DFT results

* YWO3N (P41): TASK computed difference between the minimum direct gap and the fundamental gap with the TASK functional 0.00 eV
* Be3P2 (beryllium phosphide) (I-42d, tetragonal): TASK computed difference between the minimum direct gap and the fundamental gap with the TASK functional 0.00 eV
* magnesium zinc oxide MgZn4O5 (P3m1, trigonal): TASK computed difference between the minimum direct gap and the fundamental gap with the TASK functional 0.00 eV
* InGeS (R-3m, rhombohedral): TASK computed difference between the minimum direct gap and the fundamental gap with the TASK functional 0.00 eV
* Al2TiO5 (aluminum titanate) (P-1, triclinic): TASK computed difference between the minimum direct gap and the fundamental gap with the TASK functional 0.16 eV
* wurtzite boron nitride: TASK computed difference between the minimum direct gap and the fundamental gap with the TASK functional 3.46 eV
* BeSi4C4 (R3m, rhombohedral): TASK computed difference between the minimum direct gap and the fundamental gap with the TASK functional 2.19 eV
* half-Heusler ZrPdSn: TASK computed difference between the minimum direct gap and the fundamental gap with the TASK functional 0.90 eV
* hafnium zirconium nitride Hf2ZrN4 (Cmcm, orthorhombic): TASK computed difference between the minimum direct gap and the fundamental gap with the TASK functional 0.25 eV
* AgHg2GaS4 (I-42m): TASK computed difference between the minimum direct gap and the fundamental gap with the TASK functional 0.00 eV
* CuPt-ordered InGaP2 (R3m, rhombohedral): TASK computed difference between the minimum direct gap and the fundamental gap with the TASK functional 0.00 eV
* aluminum tin niobium oxide AlSn2NbO6 (R3, rhombohedral): TASK computed difference between the minimum direct gap and the fundamental gap with the TASK functional 0.32 eV
* half-Heusler ZrNiGe (F-43m, cubic): TASK computed difference between the minimum direct gap and the fundamental gap with the TASK functional 0.65 eV
* yttrium scandium nitride YSc2N3 (P-3m1, trigonal): TASK computed difference between the minimum direct gap and the fundamental gap with the TASK functional 0.79 eV
* orthorhombic silver indium sulfide: TASK computed difference between the minimum direct gap and the fundamental gap with the TASK functional 0.00 eV
* Hf3OS5 (P21/m, monoclinic): TASK computed difference between the minimum direct gap and the fundamental gap with the TASK functional 0.11 eV
* BaNb2O6 (barium metaniobate) (Cm, monoclinic): TASK computed difference between the minimum direct gap and the fundamental gap with the TASK functional 0.61 eV
* zinc beryllium telluride ZnBe3Te4 (P-43m, cubic): TASK computed difference between the minimum direct gap and the fundamental gap with the TASK functional 0.00 eV
* AgBS2 (I-42d, tetragonal): TASK computed difference between the minimum direct gap and the fundamental gap with the TASK functional 0.16 eV
* chalcopyrite cadmium silicon phosphide: TASK computed difference between the minimum direct gap and the fundamental gap with the TASK functional 0.00 eV
* tungsten molybdenum sulfide WMoS4 (Pmma, orthorhombic): TASK computed difference between the minimum direct gap and the fundamental gap with the TASK functional 0.65 eV
* CuGaS2 (copper gallium sulfide) (Pca21, orthorhombic): TASK computed difference between the minimum direct gap and the fundamental gap with the TASK functional 0.00 eV
* Ga3AlTeSe3 (P3m1, trigonal): TASK computed difference between the minimum direct gap and the fundamental gap with the TASK functional 0.35 eV
* open-framework silicon (Si24) (Cmcm, orthorhombic): TASK computed difference between the minimum direct gap and the fundamental gap with the TASK functional 0.09 eV